According to HSE06, Cu2Ti3O8 (space group C2/m, No. 12) has a magnitude of the largest Cu magnetic moment within atomic spheres of 0.76 μB.

According to r²SCAN+U, Ca2PbCuF8 (space group P-1, No. 2) has a magnetic moment per atom of 0.08 μB per atom.

According to r²SCAN+rVV10, Cs2KAt3 (space group P-3m1, No. 164) has an electron band mass of 0.30 m_e.

At the r2SCAN level, Sr2PtAuN (space group P4/mmm, No. 123) shows a ρ × λ (worst axis) of 27.3 ×10⁻¹⁶ Ω m².

According to r2SCAN, Mg7In2 (space group P-31m) has a G-modulus of 19.5 GPa, a tensile modulus of 50.7 GPa, a Poisson's ratio (μ) of 0.30, a mass density of 3.23 g/cm^3, a bulk modulus of 42.5 GPa and a universal elastic anisotropy index of 0.35.

At the r2SCAN level, Pb2MgReO6 (space group Fm-3m, No. 225) shows a volume magnetization μ_0M of 0.093 T and a spin polarisation at the Fermi level of 96 %.

At the r²SCAN+rVV10 level, Mg2InBi2 (space group P21/m) shows a free-carrier plasma energy without interband screening of 3.82 eV, a lowest principal unscreened plasma frequency of 3.31 eV, a lowest plasmon energy ħω_pl of 12.71 eV, a solar absorptivity of the opaque material of 44 %, a T_lum (film thickness 10 nm) of 15 % and a width of the photon-energy range with hyperbolic dispersion of 0.00 eV.

At the r2SCAN level, TaNbMo (space group Fmm2, No. 42) shows a number of electrons in occupied 5d states per Ta atom of 4.0, a centre of gravity of the occupied Ta 5d states with respect to the Fermi energy of -1.89 eV, a number of electrons in occupied 4d states per Nb atom of 4.2, a centre of gravity of the occupied Nb 4d states with respect to the Fermi energy of -1.83 eV, a number of electrons in occupied 4d states per Mo atom of 5.2 and a centre of gravity of the occupied Mo 4d states with respect to the Fermi energy of -2.15 eV.